Calculated properties

1. Ba2TaVO6 (I4/mmm, no. 139), temperature: 300, grain: 50: Boltzmann equation in the hybrid HSE06 (remark: without scattering by spins) direction-averaged lattice thermal conductivity κ_lat at room temperature from the HSE06 phonon BTE 7.56 W m-1 K-1, HSE06 Boltzmann-transport lattice thermal conductivity κl along the poorest-conducting direction at room temperature 6.48 W m-1 K-1, ratio of largest to smallest principal lattice thermal conductivity at room temperature from the phonon Boltzmann equation at the HSE06 level 1.25, orientation-averaged phonon thermal conductivity at room temperature for a crystallite size of 50 nm, calculated with the HSE06 hybrid functional 4.4 W m-1 K-1
2. MgZr(BO3)2 (R-3), (10-17) surface: r2SCAN specific surface energy 0.9 J/m^2